DFT results

compound & functional & remark & result \\
\hline
the reaction Al(CH3)2BrCl* → Al(CH3)2Cl* + Br* on Al/Sc-terminated Al3Sc(111) & harmonic transition-state theory on optB88-vdW//rev-vdW-DF2 & the same calculation in rev-vdW-DF2 missed its lab check on barriers & log10 of the forward rate constant in s⁻¹ at 200 °C 11.4; log10 of the forward rate constant in s⁻¹ at 300 °C 11.6; log10 of the forward rate constant in s⁻¹ at 400 °C 11.7; log10 of the reverse reaction rate per site in s⁻¹ at unit coverages and 300 °C 8.7 \\
the reaction RuCp(CO)* → Ru(Cp)* + CO* on Ru(0001) & harmonic transition-state theory on r²SCAN+rVV10//rev-vdW-DF2 & the same calculation in rev-vdW-DF2 missed its lab check on barriers & log10 of the forward rate constant in s⁻¹ at 200 °C 10.1; log10 of the forward rate constant in s⁻¹ at 300 °C 10.6; log10 of the forward rate constant in s⁻¹ at 400 °C 11.0; log10 of the reverse reaction rate per site in s⁻¹ at unit coverages and 300 °C 9.1 \\
IrH(PF$_3$)$_3$(ads) → IrH(PF$_3$)$_2$(ads) + PF$_3$(ads) on mixed-terminated (Al/Ir) IrAl(110) & harmonic transition-state theory on RPBE//rev-vdW-DF2 & the barrier may be too low, as DFT didn't follow the whole path & log10 of the forward rate constant in s⁻¹ at 200 °C 8.3; log10 of the forward rate constant in s⁻¹ at 300 °C 9.2; log10 of the forward rate constant in s⁻¹ at 400 °C 9.9; log10 of the reverse reaction rate per site in s⁻¹ at unit coverages and 300 °C -1.1 \\
AlHCl$_2$(a) → AlHCl(a) + Cl(a) on the Co(0001) facet & harmonic transition-state theory on r²SCAN+rVV10//rev-vdW-DF2 & the same calculation in rev-vdW-DF2 missed its lab check on barriers; a bond is so stretched that an adsorbate may be little more than its pieces; the path may not begin at the reactant's pose & log10 of the forward rate constant in s⁻¹ at 200 °C 12.7; log10 of the forward rate constant in s⁻¹ at 300 °C 12.6; log10 of the forward rate constant in s⁻¹ at 400 °C 12.6 \\